First-principles data

When CoNi2Cu2 (No. 139) is calculated with PET-OMat-S (machine-learned potential), the volume is 11.2 Å^3/atom.
We ran RPBE on the (110) surface of Ca4ZnO5 (I4/m) (10.6 Å film) (remark: doubtful: it includes the strain energy of another functional's geometry) and found that its surface energy γ is 1.13 J/m2.